Computed values

We ran r2SCAN+rVV10 on monoclinic P21/c HfO₂ with 18.8% cation-site Eu doping and 4.69% of O sites vacant for charge compensation (stress-free, Hf₂₆Eu₆O₆₁ SQS supercell, one configuration) and found that its effective coordination number (ECN) of Eu is 6.6, its average bond length of Eu is 2.321 Å, its effective coordination number (ECN) of Hf is 6.4, its average bond length of Hf is 2.118 Å, its effective coordination number (ECN) of O is 3.3 and its average bond length of O is 2.141 Å.